crystal & space group & case & theory & remark & surface energy per unit area [J/m^2] \\
\hline
intermetallic Pd$_{5}$Au & C2/m & (010) facet, thickness t = 16.6 Å & PBEsol & - & 1.9 \\
Hf4PdCu & P4/mmm & (110) surface, 11.2 Å film & rev-vdW-DF2 & doubtful: it includes the strain energy of another functional's geometry & 2.1 \\
KScSeTe & R3m & (11-20) surface, 6.1 Å film & PBEsol & - & 0.5 \\
lanthanum silver fluoride LaAgF$_{4}$ & P4/mmm & (101) facet, thickness t = 6.6 Å & r2SCAN+D3(BJ) & - & 0.5 \\
Ni2ZnAl2 & P-3m1 & (0001) surface, 9.7 Å film & r²SCAN & - & 1.8 \\
intermetallic YPd$_{2}$Au$_{8}$ & C2/m & (100) facet, thickness t = 14.4 Å & PBEsol & - & 1.3 \\
lithium lutetium sulfide LiLuS$_{2}$ & I4$_{1}$/amd & (001) facet, thickness t = 8.1 Å & MACE-MPA-0 (machine-learned potential) & - & 0.5 \\
strontium platinum copper arsenide SrPtCuAs$_{2}$ & P4/nmm & (100) facet, thickness t = 8.7 Å & PBEsol & - & 0.9 \\